Formula, Symmetry, System, Method, Remark, Result
InGa2As2Sb, I-4m2, -, SevenNet-l3i5 (machine-learned potential), -, lowest optical phonon at the zone centre (negative if imaginary) 53.90 cm⁻¹
KAgF3 (potassium trifluoroargentate(II)), Pnma, "(100) surface plane, 12.3 Å thick layer", DFT (r2SCAN), -, density of states within about 0.2 eV of the Fermi level 0.239 states/eV per atom
ordered In0.5Al0.5As0.5Sb0.5, R3m, -, DFT (r2SCAN), -, theoretical widest gap near the Fermi level 0.408 eV; theoretical gap between filled and empty levels 0.408 eV
In4Y3, R-3, "neutral In monovacancy (V_In) (8-fold site), 28-site supercell", hybrid DFT (HSE06), -, density of states within about 0.4 eV of the Fermi level 0.546 states/eV per atom
AlCZr2, R-3m, "(11-20) surface plane, 6.6 Å thick layer", DFT (r2SCAN), -, surface energy 2.18 J/m2
Al5V4, I4/mmm, -, hybrid DFT (HSE06), -, formation energy -0.23 eV/atom
Ni3S3Zr, R-3, "substitutional Pd on the Ni site (Pd_Ni), site fraction 1/12", hybrid DFT (HSE06), "doubtful: the cells may be in different spin or electronic states, so their differences needn't come from the stated change", net spin moment of the cell 8 μB; largest spin moment on one atom 0.909 μB
Ba2SnTe3, P-1, "substitutional P on the Te site (P_Te) (5-fold site), site fraction 1/18", r2SCAN+rVV10, -, theoretical widest gap near the Fermi level 1.292 eV; theoretical gap between filled and empty levels 0.468 eV
IrNi2, I4/mmm, "(001) surface plane, 15.4 Å thick layer", PET-OMAD-S (machine-learned potential), -, surface energy 2.27 J/m2
Ba2SrAg2, P4/mbm, "neutral Ba-on-Sr antisite, 30-atom cell, from the pure elements", r2SCAN+SOC, doubtful: it includes the strain energy of another functional's geometry, formation energy 0.06 eV
CsS2Sc, R3m, -, PET-OMat-S (machine-learned potential), -, formation energy -1.68 eV/atom
CrPd6Pt, P4/mmm, "substitutional Au on the Pt site (Au_Pt), site fraction 1/4", SevenNet-0 (machine-learned potential), -, substitution energy -0.17 eV
D022 TiAl3, I4/mmm, "Mn substituting for Al (site 1 of 2), 1 in 27", DFT (r2SCAN), -, substitution energy 0.85 eV
AlI4Tl, P21/c, "neutral I monovacancy (V_I) (site 4 of 4), 24-atom cell, chemical potentials of the pure elements", DFT (r2SCAN), -, formation energy 2.79 eV
KMnF3 (potassium manganese trifluoride), -, "(100) slab, thickness of about 9 Å, with substitution of the outermost F by Br", HSE12, -, electron affinity 2.91 eV
InGa5N6, C2, -, DFT (r2SCAN), -, theoretical smallest direct gap 1.573 eV
ordered Ga0.75Al0.25Se, P3m1, "substitutional I on the Se site (I_Se) (site 5 of 8), site fraction 1/24", DFT (r2SCAN), doubtful: it includes the strain energy of another functional's geometry, substitution energy 1.98 eV
Ti3C2Si, P63/mmc, "Na substituting for Si, 1 in 8", SG4, -, density of states within about 0.4 eV of the Fermi level 0.372 states/eV per atom
C2SeSnTi4, P-6m2, -, r2SCAN+rVV10, -, volume 14.1 Å³/atom
WTi2VO8, Cmmm, "(100) surface, 9.8 Å film", DFT (PBEsol), not the ground state, surface energy 0.94 J/m2
NbPtS4, P-3m1, -, PBEsol+DMFT, -, largest lasting moment of a d shell in the paramagnet 0.198 μB; largest instantaneous moment of a d shell 1.682 μB
Li2HOCl, P4mm, "neutral Cl vacancy, 40-atom cell, from the pure elements", vdW-DF2, doubtful: it includes the strain energy of another functional's geometry, formation energy 5.25 eV
Nb5S2, I4/mmm, "(110) surface, 9.5 Å film", MACE-MPA-0 (machine-learned potential), -, surface energy 1.41 J/m2
FeGeMn2, -, "(110) slab, ≈8-Å-thick layer", hybrid DFT (HSE06), -, density of states within about 0.2 eV of the Fermi level 0.295 states/eV per atom; spin polarisation near the Fermi level 10.12 %; largest spin moment on one atom 3.900 μB
CaPd5Si2Y, P4/mmm, "neutral Pd interstitial (Pd_i), 36-site supercell", DFT (r2SCAN), -, largest shift of a host atom 0.427 Å
WSTe, -, "neutral W vacancy (12-fold site) in a sheet, 36-atom cell", DFT (LDA), -, electron affinity 4.78 eV
Ca3CoO6Sc, R-3c, "substitutional Sn on the Co site (Sn_Co), site fraction 1/4", SCAN+rVV10, -, net spin moment of the cell 1 μB; largest spin moment on one atom 0.528 μB
AlPd2Sr, Pmmn, "(100) surface plane, 8.6 Å thick layer", r2SCAN+rVV10, doubtful: it includes the strain energy of another functional's geometry, surface energy 1.24 J/m2
Sc3Si5, P31m, "substitutional Al on the Si site (Al_Si) (6-fold site), site fraction 1/15", hybrid DFT (HSE06), -, density of states within about 0.4 eV of the Fermi level 0.282 states/eV per atom
AlSe2Y4, Cmcm, -, DFT (r2SCAN), -, formation energy -1.31 eV/atom
GaPt2Si, P21/m, "(001) surface plane, 12.5 Å thick layer", DFT (r2SCAN), -, surface energy 1.41 J/m2
NiSTe, -, "neutral S monovacancy (V_S) in a sheet, 36-site supercell", DFT (r2SCAN), doubtful, work function 4.46 eV